DFT results

the RPA on the volume (on PBEsol's orbitals) gives Na$_2$S$_4$O$_6$·2H$_2$O [C2] a volume by the RPA of 13.35 Å³ per atom.
r²SCAN predicts that ZnAuF$_3$ [P2$_1$/c] has a formation energy of -1.8 eV per atom.
r²SCAN gives KMoO$_2$ [P$\bar{1}$] a bulk modulus of 116 GPa.
r²SCAN+rVV10 gives AlSb [F-43m] a net magnetic moment of 0.0 μB per atom.